Q: What does r2SCAN+U give for trirutile-type Ta2NiO6 (at 600 K)?
A: The frequency below which heat is carried (50%) is 79 cm-1 and the frequency below which heat is carried (90%) is 306 cm-1.

Task: estimate the r2SCAN+U result for UB4O8 [C2/c, no. 15] (at 300 K).
Answer: frequency below which heat is carried (50%) 69 cm-1 and frequency below which heat is carried (90%) 396 cm-1

Q: What does DFT (r2SCAN) give for Ga2MnS4 [P-42m, no. 111] (at 300 K)?
A: The frequency below which heat is carried (50%) is 52 cm-1 and the frequency below which heat is carried (90%) is 103 cm-1.

Q: What does r2SCAN+rVV10 give for In2VTe4 [P-3m1] (at 300 K)?
A: The frequency below which heat is carried (50%) is 33 cm-1 and the frequency below which heat is carried (90%) is 68 cm-1.

Task: estimate the r2SCAN+rVV10 result for SiTe [Cmc21] (at 300 K).
Answer: frequency below which heat is carried (50%) 57 cm-1 and frequency below which heat is carried (90%) 212 cm-1

Q: What does r2SCAN+U give for VHfSi2O7 [C2, no. 5] (at 300 K)?
A: The frequency below which heat is carried (50%) is 62 cm-1 and the frequency below which heat is carried (90%) is 178 cm-1.

Task: estimate the r2SCAN+rVV10 result for LaRbS2 [R-3m, no. 166] (at 600 K).
Answer: frequency below which heat is carried (50%) 52 cm-1 and frequency below which heat is carried (90%) 109 cm-1

Q: What does r2SCAN+U give for FeNi2SbO6 [R3, no. 146] (at 600 K)?
A: The frequency below which heat is carried (50%) is 75 cm-1 and the frequency below which heat is carried (90%) is 194 cm-1.